Computed values

Cu2CdGeSe3S (space group Cm), (010) surface, ending in half a plane of CuSe over CuSe; r2SCAN; E_vac − EF: 5.52 eV
orthorhombic Co₂ScCP (001) surface (space group Cmcm), ScP-terminated, with Co beneath; r2SCAN; E_vac − EF: 3.49 eV
Mg3Mn2Al18 (space group Fd-3m), (111) surface, ending in Mg over 3 Al; r2SCAN; E_vac − EF: 4.07 eV
orthorhombic GaPtSc (001) surface (space group Pnma), Sc-terminated, with Pt beneath; r2SCAN; E_vac − EF: 3.61 eV
orthorhombic In₄AuS₃ (100) surface (space group Pmmn), In4AuS3-terminated, with In4AuS3 beneath; r2SCAN+rVV10; E_vac − EF: 4.25 eV
η-carbide Cr₃Nb₃C (100) surface, terminated by 4 Nb, with Nb beneath; r2SCAN; E_vac − EF: 3.62 eV
tetragonal Al₃Rh₄Ni (100) surface (space group P4/mmm), NiRh₂Al-terminated, with Rh₂Al₂ beneath; r2SCAN; E_vac − EF: 4.81 eV
cubic Sn₇Ir₃ (100) surface (space group Im3̄m), terminated by 2 Sn (out of IrSn₄), with 2 Sn beneath; r2SCAN; E_vac − EF: 4.46 eV
orthorhombic Cr₆ScGe₆ (100) surface (space group Amm2), Ge-terminated, with 3 Cr beneath; r2SCAN; E_vac − EF: 4.90 eV
tetragonal Mo₃Ta₃N₄ (001) surface (space group P4mm), N-terminated, with Mo beneath; r2SCAN; E_vac − EF: 3.55 eV
Er2Rh3Si (space group R-3m), (0001) surface, ending in Si over Er; r2SCAN; E_vac − EF: 3.53 eV
orthorhombic Mo₂WNbB₄ (102) surface (space group Amm2), Mo-terminated, with 2 B and Nb beneath; r2SCAN; E_vac − EF: 4.49 eV